Ge1 Mg1 O4 Zn1 in Imma by PBEsol => hole mass (harmonic mean over directions) 0.865 m_e, shear modulus (Hill average) 80.65 GPa, Young's modulus (Hill average) 207.8 GPa, highest zone-centre vibration of the computed cell 686.3 cm⁻¹, Poisson's ratio (Hill average) 0.288, longitudinal speed of sound in a polycrystal 7.224 km/s
ordered InAl0.5Ga0.5Se3 in P1 by vdW-DF2 (remark: doubtful) => hole mass (harmonic mean over directions) 2.615 m_e
filled β-cristobalite-type CsTaN2 in Fd-3m by LDA (remark: doubtful) => hole mass (harmonic mean over directions) 0.472 m_e
Hg1 S1 Sn1 in Pmn21 by PBEsol (remark: doubtful: the gap is so narrow that the bands may be inverted) => hole mass (harmonic mean over directions) 0.246 m_e
In1 Lu1 O8 P2 in I-4m2 by r2SCAN => hole mass (harmonic mean over directions) 2.854 m_e, shear modulus (Hill average) 73.35 GPa, Young's modulus (Hill average) 191.2 GPa, highest zone-centre vibration of the computed cell 1065 cm⁻¹, energy of mixing from LuPO4 and InPO4 in the I41/amd structure 2.057 meV/atom, Poisson's ratio (Hill average) 0.303
Bi1 Na2 O4 Y1 in P2/m by WC => hole mass (harmonic mean over directions) 1.000 m_e
YSbO2F2 in P-4m2 by r2SCAN => hole mass (harmonic mean over directions) 1.154 m_e, median energy of the optical transitions 6.949 eV
C3 Si2 Zr1 in Imm2 by EV93 => hole mass (harmonic mean over directions) 0.840 m_e
Mg2Zn3S4Se in Imm2 by PBEsol => hole mass (harmonic mean over directions) 0.520 m_e, shear modulus (Hill average) 24.57 GPa, Young's modulus (Hill average) 65.64 GPa, Poisson's ratio (Hill average) 0.336, longitudinal speed of sound in a polycrystal 5.292 km/s
C2 Cu1 Na1 in P4/mmm by SCAN => hole mass (harmonic mean over directions) 1.609 m_e
Ac1 La1 Na2 Se4 in P2/m by PBEsol => hole mass (harmonic mean over directions) 1.191 m_e, shear modulus (Hill average) 20.01 GPa, Young's modulus (Hill average) 50.24 GPa, Poisson's ratio (Hill average) 0.255, longitudinal speed of sound in a polycrystal 3.400 km/s
NbCoPb in F-43m by rSCAN => hole mass (harmonic mean over directions) 1.264 m_e
La3Tl3S3TeSe2 in Cm by WC => hole mass (harmonic mean over directions) 0.432 m_e
Cs1 In2 Nb1 Te4 in I-42m by LDA => hole mass (harmonic mean over directions) 0.435 m_e
Al1 Ge1 O8 Y3 in Cm by r2SCAN (remark: doubtful) => hole mass (harmonic mean over directions) 2.497 m_e
ordered In0.4Al0.6As0.2Sb0.8 in R3m by MGGAC => hole mass (harmonic mean over directions) 0.228 m_e
HfGeO4 in I-4m2 by r2SCAN => hole mass (harmonic mean over directions) 3.416 m_e
Au1 Br6 Cs2 Cu1 in I4/mmm by PBEsol => hole mass (harmonic mean over directions) 0.262 m_e, shear modulus (Hill average) 8.47 GPa, Young's modulus (Hill average) 21.59 GPa, elastic constant C11 31.51 GPa, elastic constant C12 14.64 GPa
Ba1 Br1 Se1 in Immm by M11-L => hole mass (harmonic mean over directions) 2.253 m_e
As4 Ca3 P2 Sr3 in P-62m by HSE06 => hole mass (harmonic mean over directions) 0.509 m_e, energy of mixing from Ca3As2P and Sr3As2P in the P-62m structure 10.57 meV/atom
Rb2CaMgF6 in Fm-3m by HSE06 (remark: doubtful) => hole mass (harmonic mean over directions) 3.458 m_e
Br2 Mg1 Sr1 in R-3m by r2SCAN => hole mass (harmonic mean over directions) 0.408 m_e
In5P4As in Imm2 by PBEsol+D3(BJ) (remark: doubtful: the gap is so narrow that the bands may be inverted) => hole mass (harmonic mean over directions) 0.066 m_e
LiAu2BiCl6 in R-3 by r2SCAN (remark: doubtful) => hole mass (harmonic mean over directions) 1.875 m_e